Simulation summary

At the DFT-r2SCAN level, Mg4Ag2Au [#166] shows a width of hyperbolic range of 0.00 eV and a mean interband ε2 from 800 to 2500 nm of 49.
According to r²SCAN+U, Ba4SrMo3O12 [Immm] has an electron mass (along b) of 0.78 m_e, an electron mass (along a) of 0.82 m_e and an electron mass (along c) of 4.4 m_e.
According to DFT-r2SCAN, BaRhZn2 [Cmcm] has an interband ε2 (0.5 eV) of 37, an interband ε2 (0.75 eV) of 30, an interband ε2 (1 eV) of 21, an interband ε2 (1.25 eV) of 19, an interband ε2 (1.5 eV) of 19 and an interband ε2 (2 eV) of 15.
According to DFT-r2SCAN, TaW [#65] has a states at Fermi level with spin-orbit coupling of 0.76 per eV per atom and a cohesive energy with spin-orbit coupling of 7.62 eV/atom.
According to DFT-r2SCAN, ordered Ba0.75Ca0.25Al2 [#160] has a nearest neighbours (Al–Al) of 2.91 Å, a nearest neighbours (Ca–Al) of 3.42 Å and a nearest neighbours (Ba–Al) of 3.43 Å.
At the DFT-r2SCAN level, La2Pd6Si [#164] shows a colour CIELAB (L*) of 77, a colour CIELAB (a*) of -1, a colour CIELAB (b*) of 5 and a colour CIELAB (C*) of 5.
At the r²SCAN + SOC level, V5Ga4 [#193] shows a magnetic anisotropy constant of -0.18 MJ/m³ and a magnetic anisotropy energy of -0.029 meV per magnetic atom.
At the DFT-r2SCAN level, Sr2CuTeO6 [I4/m] shows a mean Bader basin volume (Sr) of 15.9 Å³, a mean Bader basin volume (Cu) of 8.9 Å³, a mean Bader basin volume (Te) of 8.3 Å³ and a mean Bader basin volume (O) of 12.8 Å³.
At the DFT-r2SCAN level, Sc2ZrIr2 [#164] shows a field gradient Vzz (Sc) of -2.67 ×10²¹ V/m², a field gradient's asymmetry (Sc) of 0.00, a quadrupole coupling size (Sc) of 14.2 MHz, a highest NQR line (Sc) of 3.04 MHz, a field gradient Vzz (Zr) of 9.46 ×10²¹ V/m² and a field gradient's asymmetry (Zr) of 0.00.
At the r²SCAN shifted to the HSE06 gap level, Na2Nb2Se3S [#156] shows a refractive index at 589 nm (across c) of 4.40 and a refractive index at 589 nm (along c) of 3.11.
According to DFT-r2SCAN, K2Mg2(SO4)3 [P213] has an energy above hull of 0.0 meV/atom, a cohesive energy of 4.65 eV/atom and a density of 2.82 g/cm³. As measured, it has a density of 2.829 g/cm³ (langbeinite).
According to DFT-HSE06, Ag2HgSnTeSe3 [Cm] has a calculated band gap of 0.28 eV.